Simulation summary

| crystal | case | method | remark | result |
|---|---|---|---|---|
| hydroxylated, reconstructed SrO-terminated (001) surface of tetragonal SrTiO<sub>3</sub>, with OH bridging two Sr and lattice OH, after replacing 1.7 OH per nm² by Cl | reaction OH(surface) + 1/2 Cl2(g) → Cl(surface) + 1/2 O2(g) + 1/2 H2(g), 1.21 nm² supercell | RPBE//r2SCAN+rVV10 | not checked against measurements | ΔE<sub>r</sub> averaged over coverage from 0 to this value 0.44 eV |
| clean Ag(100) surface after uptake of 18.1 O atoms/nm² | reaction O(g) → O(surface), 1.33 nm² supercell | r2SCAN+rVV10 | this method missed its lab check; a rebuilt layer, which a real surface needn't reach; the slab may be too thin | ΔE<sub>r</sub> averaged over coverage from 0 to this value -3.39 eV |
| clean GaAs(110) surface after uptake of 1.5 Br atoms/nm² | reaction 1/2 Br2(g) → Br(surface), 1.35 nm² supercell | r2SCAN+rVV10 | this method missed its lab check on metals | ΔE<sub>r</sub> averaged over coverage from 0 to this value -1.47 eV |
| initially clean Si(111)-(2×2) adatom–rest-atom surface after adsorption of 2.6 Cl atoms per nm² | reaction Cl(g) → Cl(surface), 1.53 nm² supercell | rev-vdW-DF2//r2SCAN+rVV10 | r2SCAN+rVV10 missed its lab check on metals; a rebuilt layer, which a real surface needn't reach | ΔE<sub>r</sub> averaged over coverage from 0 to this value -4.05 eV |
| GaN(10-10), with one NH2 on each top Ga and one H on each top N, after replacing 1.0 NH2 per nm² by F | reaction NH2(surface) + HF(g) → F(surface) + NH3(g), 0.99 nm² cell | HSE06//r2SCAN+rVV10 | not checked against measurements | ΔE<sub>r</sub> averaged over coverage from 0 to this value -1.00 eV |
| Si<sub>3</sub>N<sub>4</sub>(0001) (β phase, starting termination 6.0 F/nm² and 6.0 NH/nm², then N → 3 F at 1.3 sites/nm²) | reaction N(surface) + 3 HF(g) → 3 F(surface) + NH3(g), 1.50 nm² supercell | r2SCAN+rVV10 | not checked against measurements; a rebuilt layer, which a real surface needn't reach | mean energy change of the reaction on going from 0.7 nm⁻² to this coverage -2.67 eV |
| Br-covered 4H-SiC(11-20) (bare starting surface, 7.5 Br nm⁻²) | reaction HBr(g) → Br(surface) + 1/2 H2(g), 1.07 nm² supercell | r2SCAN+rVV10 | this method missed its lab check on metals | ΔE<sub>r</sub> averaged over coverage from 0 to this value -1.38 eV |
| α-quartz SiO2(0001) with 9.7 F per nm², after replacing 1.4 O per nm² by 2 F each | reaction O(surface) + F2(g) → 2 F(surface) + 1/2 O2(g), 1.44 nm² cell | r2SCAN+rVV10 | not checked against measurements | ΔE<sub>r</sub> averaged over coverage from 0 to this value -3.95 eV |
| hydroxylated bixbyite Y2O3(111), with 3.1 bridging OH per nm², after replacing 3.1 OH per nm² by Br | reaction OH(surface) + 1/2 Br2(g) → Br(surface) + 1/2 O2(g) + 1/2 H2(g), 1.94 nm² cell | rev-vdW-DF2//r2SCAN+rVV10 | not checked against measurements | ΔE<sub>r</sub> averaged over coverage from 0 to this value 1.32 eV |
| clean ZrN(100) surface after uptake of 9.5 F atoms/nm² | reaction HF(g) → F(surface) + 1/2 H2(g), 0.84 nm² supercell | r2SCAN+rVV10 | not checked against measurements; a rebuilt layer, which a real surface needn't reach; its electronic state is in doubt | ΔE<sub>r</sub> averaged over coverage from 0 to this value -2.14 eV |
| initially bare monoclinic WO3(001), after replacing 1.8 O per nm² by 2 F each | reaction O(surface) + F2(g) → 2 F(surface) + 1/2 O2(g), 1.08 nm² cell | r2SCAN+rVV10 | not checked against measurements | ΔE<sub>r</sub> averaged over coverage from 0 to this value -4.09 eV |
| Ge(100)-(2×1), with one H on each dimer atom, after adsorbing 1.6 HCl per nm² | reaction HCl(g) → HCl(surface, split or whole), 1.28 nm² cell | rev-vdW-DF2//r2SCAN+rVV10 | r2SCAN+rVV10 missed its lab check on metals; a rebuilt layer, which a real surface needn't reach | ΔE<sub>r</sub> averaged over coverage from 0 to this value -0.64 eV; mean energy change of the reaction on going from 0.8 nm⁻² to this coverage -0.67 eV |
| clean Rh(111) surface after uptake of 4.0 Cl atoms/nm² | reaction Cl(g) → Cl(surface), 0.75 nm² supercell | rev-vdW-DF2//r2SCAN+rVV10 | r2SCAN+rVV10 missed its lab check; r2SCAN+rVV10's magnetism here may be an artefact | ΔE<sub>r</sub> averaged over coverage from 0 to this value -3.56 eV |
| Si<sub>0.5</sub>Ge<sub>0.5</sub>(100)-p(2×2) buckled dimers + 4.9 H/nm² (adsorbed on the bare surface) | reaction H(g) → H(surface), 1.23 nm² supercell | HSE06//r2SCAN+rVV10 | r2SCAN+rVV10 missed its lab check on metals; one random arrangement of the alloy | ΔE<sub>r</sub> averaged over coverage from 0 to this value -3.10 eV |
| clean InP(110) surface after uptake of 16.3 Br atoms/nm² | reaction HBr(g) → Br(surface) + 1/2 H2(g), 1.47 nm² supercell | rev-vdW-DF2//r2SCAN+rVV10 | r2SCAN+rVV10 missed its lab check on metals; a lower structure may exist; a rebuilt layer, which a real surface needn't reach | ΔE<sub>r</sub> averaged over coverage from 0 to this value -0.72 eV |
| diamond(111), with one H on each top C atom, after replacing 18.3 H per nm² by Cl | reaction H(surface) + 1/2 Cl2(g) → Cl(surface) + 1/2 H2(g), 0.88 nm² supercell | RPBE//r2SCAN+rVV10 | r2SCAN+rVV10 missed its lab check on metals; a rebuilt layer, which a real surface needn't reach | ΔE<sub>r</sub> averaged over coverage from 0 to this value 1.19 eV |
| clean W(100) surface after uptake of 20.0 F atoms/nm² | reaction HF(g) → F(surface) + 1/2 H2(g), 0.80 nm² supercell | r2SCAN+rVV10 | this method missed its lab check; a rebuilt layer, which a real surface needn't reach; r2SCAN+rVV10's magnetism here may be an artefact | ΔE<sub>r</sub> averaged over coverage from 0 to this value -1.29 eV |
| initially bare cubic TaN(100), after adsorbing 15.6 O per nm² | reaction O(g) → O(surface), 0.77 nm² cell | r2SCAN+rVV10 | not checked against measurements; a rebuilt layer, which a real surface needn't reach; r2SCAN+rVV10's magnetism here may be an artefact; the slab may be too thin; the starting surface has a lower form | ΔE<sub>r</sub> averaged over coverage from 0 to this value -7.20 eV |
| initially bare In0.5Ga0.5As(110), after adsorbing 12.3 Cl per nm² | reaction Cl(g) → Cl(surface), 1.46 nm² cell | HSE06//r2SCAN+rVV10 | r2SCAN+rVV10 missed its lab check on metals; a rebuilt layer, which a real surface needn't reach; the alloy is an ordered stand-in | ΔE<sub>r</sub> averaged over coverage from 0 to this value -2.74 eV |
| CoSi<sub>2</sub>(111) with an Si-Co-Si surface trilayer, originally bare, with an adsorbed Br density of 0.9 atoms nm⁻² | reaction Br(g) → Br(surface), 1.10 nm² supercell | rev-vdW-DF2//r2SCAN+rVV10 | not checked against measurements | ΔE<sub>r</sub> averaged over coverage from 0 to this value -2.87 eV |
| hydroxylated MgO(111), with 13.1 bridging OH per nm², after replacing 6.6 OH per nm² by Br | reaction OH(surface) + 1/2 Br2(g) → Br(surface) + 1/2 O2(g) + 1/2 H2(g), 0.92 nm² cell | r2SCAN+rVV10 | not checked against measurements; a rebuilt layer, which a real surface needn't reach | ΔE<sub>r</sub> averaged over coverage from 0 to this value 2.27 eV |
| clean Ir(100) surface after uptake of 27.2 F atoms/nm² | reaction F(g) → F(surface), 1.18 nm² supercell | r2SCAN+rVV10 | this method missed its lab check; a rebuilt layer, which a real surface needn't reach | ΔE<sub>r</sub> averaged over coverage from 0 to this value -3.17 eV |
| structurally rearranged, initially clean (001) face of monoclinic ZrO<sub>2</sub> with 11.2 oxygen atoms per square nanometer each replaced by 2 F | reaction O(surface) + F2(g) → 2 F(surface) + 1/2 O2(g), 1.07 nm² supercell | rev-vdW-DF2//r2SCAN+rVV10 | not checked against measurements; a rebuilt layer, which a real surface needn't reach | ΔE<sub>r</sub> averaged over coverage from 0 to this value -4.72 eV |
| initially bare Ru(10-10), after adsorbing 17.4 H per nm² | reaction 1/2 H2(g) → H(surface), 0.92 nm² cell | r2SCAN+rVV10 | this method missed its lab check; r2SCAN+rVV10's magnetism here may be an artefact | ΔE<sub>r</sub> averaged over coverage from 0 to this value -0.57 eV; mean energy change of the reaction on going from 13.1 nm⁻² to this coverage -0.43 eV |
| initially bare α-Al2O3(0001), after replacing 7.3 O per nm² by S | reaction O(surface) + H2S(g) → S(surface) + H2O(g), 1.37 nm² supercell | RPA@PBEsol//r2SCAN+rVV10 | not checked against measurements; a rebuilt layer, which a real surface needn't reach | ΔE<sub>r</sub> averaged over coverage from 0 to this value 0.74 eV |
| clean Mo(100) surface after uptake of 10.1 H atoms/nm² | reaction H(g) → H(surface), 0.79 nm² supercell | rev-vdW-DF2//r2SCAN+rVV10 | r2SCAN+rVV10 missed its lab check; r2SCAN+rVV10's magnetism here may be an artefact | ΔE<sub>r</sub> averaged over coverage from 0 to this value -3.06 eV |
| initially bare Nb(110), after adsorbing 4.3 F per nm² | reaction 1/2 F2(g) → F(surface), 0.92 nm² cell | RPBE//r2SCAN+rVV10 | r2SCAN+rVV10 missed its lab check | ΔE<sub>r</sub> averaged over coverage from 0 to this value -4.38 eV; mean energy change of the reaction on going from 3.3 nm⁻² to this coverage -4.33 eV |
| clean Al(100) surface after uptake of 3.1 I atoms/nm² | reaction 1/2 I2(g) → I(surface), 1.27 nm² supercell | r2SCAN+rVV10 | this method missed its lab check; a rebuilt layer, which a real surface needn't reach | ΔE<sub>r</sub> averaged over coverage from 0 to this value -1.58 eV; mean energy change of the reaction on going from 0.8 nm⁻² to this coverage -1.62 eV |
| initially bare NbN(100), after replacing 1.3 N per nm² by 3 F each | reaction N(surface) + 3 HF(g) → 3 F(surface) + NH3(g), 0.78 nm² supercell | RPBE//r2SCAN+rVV10 | not checked against measurements | ΔE<sub>r</sub> averaged over coverage from 0 to this value -3.52 eV |
| clean Pd(111) surface after uptake of 11.4 Br atoms/nm² | reaction 1/2 Br2(g) → Br(surface), 0.79 nm² supercell | RPBE//r2SCAN+rVV10 | r2SCAN+rVV10 missed its lab check; a rebuilt layer, which a real surface needn't reach; its electronic state is in doubt; r2SCAN+rVV10's magnetism here may be an artefact | ΔE<sub>r</sub> averaged over coverage from 0 to this value -0.63 eV; mean energy change of the reaction on going from 7.6 nm⁻² to this coverage -0.33 eV |
| amorphous Si<sub>2</sub>N<sub>2</sub>O with 1.7 NH<sub>2</sub>, 3.4 OH and 3.4 NH per nm², after adsorbing 5.1 HCl per nm² | reaction HCl(g) → HCl(surface, split or whole), 1.18 nm² supercell | rev-vdW-DF2//r2SCAN+rVV10 | not checked against measurements; a rebuilt layer, which a real surface needn't reach; its edge-sharing tetrahedra may be unusually reactive; one patch of a glass that a learned potential made; the starting surface has a lower form | ΔE<sub>r</sub> averaged over coverage from 0 to this value -1.16 eV; mean energy change of the reaction on going from 3.4 nm⁻² to this coverage -0.85 eV |
| initially bare Au(111), after adsorbing 3.4 Cl per nm² | reaction HCl(g) → Cl(surface) + 1/2 H2(g), 0.87 nm² cell | RPBE//r2SCAN+rVV10 | r2SCAN+rVV10 missed its lab check | ΔE<sub>r</sub> averaged over coverage from 0 to this value 0.38 eV |